G0W0 from r2SCAN run on orthorhombic SrNb2O4 (space group No. 59), start: r²SCAN finished: minimum over k of E_c(k) − E_v(k) in r2SCAN-based G0W0 = 2.20 eV, smallest vertical gap minus band gap by single-shot GW on r2SCAN orbitals = 0.35 eV
r2SCAN+rVV10 run on monoclinic Ag2CdSnSe2S2 (space group No. 7) finished: incompressibility = 53 GPa
r2SCAN+rVV10 run on triclinic ordered Ga0.5Al1.5Te3 (space group No. 1), (010) facet (remark: may be polar) finished: surface energy σ = 0.50 J/m²
DFT-HSE06 run on pyrochlore La2Hf2O7 (space group Fd-3m) finished: calculated band gap = 6.00 eV [experiment: La2Hf2O7 (Fd-3m): band gap = 5.6 eV (film, photoconductivity)]
DFT-r2SCAN run on La2AgSbO6 (space group P21/c), (11-2) surface finished: surface energy σ = 1.04 J/m²
DFT-r2SCAN run on Ca3N2 (space group Pbcn), neutral N vacancy, N-rich finished: E_f = 3.08 eV
DFT-r2SCAN run on rhombohedral Zr4O4Se3S (space group No. 146) finished: net magnetic moment μ = 0.00 Bohr magnetons per atom
HSE06 with spin-orbit coupling where it matters, over all directions run on BeSiN2 (space group Pbam) finished: average electron effective mass = 0.50 m0
DFT-r2SCAN run on orthorhombic Bi4ZnW3O16 (space group No. 37) finished: average volume per atom = 13.9 Å^3/atom
DFT-PBEsol run on triclinic KZn7Pd7NbF48 (space group No. 1) finished: average volume per atom = 12.8 Å^3/atom
r2SCAN+U run on monoclinic SrMn3(P2O7)2 (space group No. 14) finished: density ρ = 3.69 g cm⁻³, energy above the lowest-energy combination of other phases = -1 meV/atom
r2SCAN+rVV10 run on TlInSe2 (space group C2/c), (112) surface (remark: perhaps lowered by a distortion) finished: surface energy σ = 0.37 J/m²
DFT-HSE06 run on triclinic Na2LiGe3SeS5 (space group No. 2) finished: average volume per atom = 24.4 Å^3/atom
r2SCAN+rVV10 run on tetragonal BaLaYSnOS (space group No. 123) finished: density ρ = 5.48 g cm⁻³, energy above the lowest-energy combination of other phases = 31 meV/atom, energy of cohesion = 5.61 eV/atom, electronic DOS g(E_F) = 0.12 per eV per atom
r2SCAN+rVV10 run on α-Y2Si2O7 finished: crystal elongation from the Wulff construction = 1.44, ECS flatness = 1.04, Wulff area ratio A_{hkl}/A_total for the dominant form = 32 %, Wulff-averaged surface energy = 1.35 J/m², ΔE_f (5 nm particle) = -3.419 eV/atom, sphericity Ψ of the equilibrium particle shape = 0.88
r2SCAN+rVV10 run on hexagonal KSc18Te21 (space group No. 189) finished: shear modulus = 19 GPa, tensile modulus = 47 GPa